Simulation summary

DFT-PBEsol predicts that PbGe3 (space group P-4m2) has a lowest ω_opt(Γ) (< 0 if imaginary) of 41.48 cm^-1.
Tersoff (force field) predicts that GeSi3 (space group P-6m2) has a lowest ω_opt(Γ) (< 0 if imaginary) of 86.44 cm^-1.
SevenNet-0 (machine-learned potential) predicts that Zn4Se3Te (space group Cm) has a lowest ω_opt(Γ) (< 0 if imaginary) of 48.31 cm^-1.
DFT-PBE gives In3GaSb4 (space group P-43m) (remark: doubtful) a lowest ω_opt(Γ) (< 0 if imaginary) of 34.28 cm^-1.
SevenNet-0 (machine-learned potential) predicts that calcium zinc copper oxide (Ca3ZnCu2O6) (space group P2/m) has a lowest ω_opt(Γ) (< 0 if imaginary) of 30.59 cm^-1.
DFT (LDA) gives Al2PAs (space group P3m1) (+1% biaxial strain in the (0001) plane) a lowest ω_opt(Γ) (< 0 if imaginary) of 49.72 cm^-1, a mean clamped-ion dielectric constant of 8.920, a directionally averaged long-wavelength refractive index of 2.987 and an extraordinary minus ordinary refractive index of -0.020.
MACE-MPA-0 (machine-learned potential) gives strontium copper tin oxide (SrCuSnO4) (space group I4mm) a lowest ω_opt(Γ) (< 0 if imaginary) of -121.0 cm^-1.
DFT (LDA) predicts that Ni2AgAl (space group Fm-3m) has a lowest ω_opt(Γ) (< 0 if imaginary) of 177.2 cm^-1.
SevenNet-0+D3(BJ) (machine-learned potential) gives scandium aluminum oxide (ScAlO3) (space group R3c) a lowest ω_opt(Γ) (< 0 if imaginary) of 233.8 cm^-1.
DFT (r2SCAN) gives titanium tantalum carbide (TiTaC2) (space group P4/mmm) a lowest ω_opt(Γ) (< 0 if imaginary) of 239.0 cm^-1.
CHGNet 0.3.0 (machine-learned potential) predicts that YVO3 (space group Imma) has a lowest ω_opt(Γ) (< 0 if imaginary) of -46.94 cm^-1.
DFT-PBE gives L10 PtZn (+0.5% biaxial strain in the (001) plane) a lowest ω_opt(Γ) (< 0 if imaginary) of 150.6 cm^-1.
PET-MAD-S 1.6 (machine-learned potential) predicts that Hg2MgSe2Te (space group Immm) has a lowest ω_opt(Γ) (< 0 if imaginary) of 24.78 cm^-1.
DFT-PBEsol predicts that CdSnO3 (space group R32) (+1.5% biaxial strain in the (0001) plane) has a lowest ω_opt(Γ) (< 0 if imaginary) of 76.41 cm^-1.
DFT (LDA) predicts that tin antimonide (SnSb) (space group P6/mmm) (at 6 GPa) has a lowest ω_opt(Γ) (< 0 if imaginary) of 22.76 cm^-1.
SevenNet-0 (machine-learned potential) gives strontium cerium tungsten sulfide (Sr2CeWS6) (space group P4/mmm) a lowest ω_opt(Γ) (< 0 if imaginary) of -127.4 cm^-1.
PET-MAD-S 1.6+D3(BJ) (machine-learned potential) predicts that Ag2Al2Se3Te (space group C2) has a lowest ω_opt(Γ) (< 0 if imaginary) of 26.35 cm^-1.
DFT-PBE gives hafnium oxide (HfO2) (space group P42/nmc) (-2% uniaxial strain along [001]) a lowest ω_opt(Γ) (< 0 if imaginary) of 66.96 cm^-1.
EAM (force field) gives the Fe-Co-Pd-Ni compound FeCo2PdNi4 (space group P-4m2) a lowest ω_opt(Γ) (< 0 if imaginary) of 128.7 cm^-1.
MACE-MPA-0 (machine-learned potential) gives calcium zirconium oxide (CaZrO3) (space group Cm) a lowest ω_opt(Γ) (< 0 if imaginary) of -49.40 cm^-1.
DFT-PBE gives hafnium molybdenum silicide (HfMo2Si2) (space group I4/mmm) a lowest ω_opt(Γ) (< 0 if imaginary) of -127.4 cm^-1.
MACE-MPA-0 (machine-learned potential) predicts that L12 VPd3 has a lowest ω_opt(Γ) (< 0 if imaginary) of 119.7 cm^-1.
DFT-PBE predicts that the Ti-Ta-Ru compound TiTaRu2 (space group Fm-3m) (at 6 GPa) has a lowest ω_opt(Γ) (< 0 if imaginary) of 169.1 cm^-1.
PET-OMAD-S (machine-learned potential) predicts that chromium molybdenum oxide (CrMoO6) (space group P4mm) has a lowest ω_opt(Γ) (< 0 if imaginary) of -171.5 cm^-1.
SevenNet-l3i5+D3(BJ) (machine-learned potential) predicts that CsCl-type RbBr (space group Pm-3m) (+0.75% uniaxial strain along [110]) has a lowest ω_opt(Γ) (< 0 if imaginary) of 71.58 cm^-1.
DFT (r2SCAN) predicts that barium strontium oxide (BaSr2O3) (space group P-3m1) has a lowest ω_opt(Γ) (< 0 if imaginary) of 67.62 cm^-1.
PBE+D4 gives chalcopyrite AgAlSe2 a lowest ω_opt(Γ) (< 0 if imaginary) of 16.05 cm^-1.
MACE-MPA-0 (machine-learned potential) predicts that ZrTiCu2 (space group P4mm) has a lowest ω_opt(Γ) (< 0 if imaginary) of -65.26 cm^-1.
DFT-PBE gives beta-PbF2 a lowest ω_opt(Γ) (< 0 if imaginary) of 98.56 cm^-1, a mean clamped-ion dielectric constant of 3.287, a directionally averaged long-wavelength refractive index of 1.813 and an extraordinary minus ordinary refractive index of 0.000. Experimentally, it has an electronic permittivity of 2.9 (fluorite, approximate value) and a refractive index of 1.7649 (cubic, single crystal, at 600 nm).
EAM (force field) predicts that the Co-Ti-Al compound CoTi2Al (space group R3m) (remark: doubtful: it relaxed to a cell whose proportions differ from the given one's by over 8%) has a lowest ω_opt(Γ) (< 0 if imaginary) of 77.17 cm^-1.
DFT-PBEsol predicts that AgAu2 (space group Immm) (-3% biaxial strain in the (001) plane) has a lowest ω_opt(Γ) (< 0 if imaginary) of 73.34 cm^-1.
PET-OMat-S (machine-learned potential) gives In2GaYN4 (space group Cm) a lowest ω_opt(Γ) (< 0 if imaginary) of 88.79 cm^-1.